Calculated properties

crystal; space group; case; functional; result
AgRuSc4; P4/mmm, #123; -; r2SCAN+SOC; electronic density of states near the Fermi level (within about 0.4 eV) 1.089 states/eV per atom
CoTa5; P2/m, #10; -; TM; "electronic density of states near the Fermi level (within about 0.4 eV) 0.792 states/eV per atom; spin polarization near the Fermi level 1.50 %; largest local magnetic moment (spin contribution) 1.081 μ_B"
InAu3Zr4; P4/mmm, #123; neutral gold monovacancy (VAu) (site 2 of 3), 32-atom cell; r2SCAN; electronic density of states near the Fermi level (within about 0.4 eV) 0.948 states/eV per atom
Zr7NbNi; Fmm2; -; r2SCAN+rVV10; electronic density of states near the Fermi level (within about 0.4 eV) 1.347 states/eV per atom
RuN2; Pnnm; Cu substituting for Ru, 1 in 8; r2SCAN+SOC; electronic density of states near the Fermi level (within about 0.4 eV) 0.407 states/eV per atom
Sc6O; P-31m, #162; neutral scandium monovacancy (VSc), 28-atom cell; HISS; electronic density of states near the Fermi level (within about 0.4 eV) 0.997 states/eV per atom
La3Te4; I-43d; Cl substituting for Te, 1 in 16; r2SCAN+SOC; electronic density of states near the Fermi level (within about 0.4 eV) 0.734 states/eV per atom
ZrTaAlC; P63mc; O substituting for C, 25% O; revTPSS; electronic density of states near the Fermi level (within about 0.4 eV) 0.322 states/eV per atom
Sr2Mg2ZnCu3Si4; Cm; -; HSE06; "electronic density of states near the Fermi level (within about 0.4 eV) 0.329 states/eV per atom; excess enthalpy over a mechanical mixture of P-3m1 SrMgZn2Si2 and P-3m1 SrMgCu2Si2 5.690 meV atom⁻¹"
Cu2Ag; Cm, #8; zinc at the copper position (ZnCu) (site 3 of 6), 1 in 24; HSE06; electronic density of states near the Fermi level (within about 0.4 eV) 0.234 states/eV per atom
Ni2Co5Fe7; P4/mmm, #123; -; r2SCAN+rVV10; "electronic density of states near the Fermi level (within about 0.4 eV) 0.681 states/eV per atom; spin polarization near the Fermi level -59.89 %; largest local magnetic moment (spin contribution) 3.137 μ_B"
Sn2NbZrS8; Pm, #6; -; HSE03; electronic density of states near the Fermi level (within about 0.4 eV) 0.192 states/eV per atom
MAX-phase niobium gallium carbide; -; selenium at the carbon position (SeC), 1 in 8; r2SCAN+SOC; electronic density of states near the Fermi level (within about 0.4 eV) 0.460 states/eV per atom
Cu12Sr; C2/m, #12; neutral copper monovacancy (VCu) (12-fold site), 26-atom cell; PBEsol; electronic density of states near the Fermi level (within about 0.4 eV) 0.337 states/eV per atom
CuPt3Ca2; R-3m, #166; neutral platinum antisite on the calcium site (PtCa), 24-atom cell; PBEsol; electronic density of states near the Fermi level (within about 0.4 eV) 0.466 states/eV per atom
PdTlF3; Pm-3m, #221; -; rev-vdW-DF2; electronic density of states near the Fermi level (within about 0.4 eV) 0.275 states/eV per atom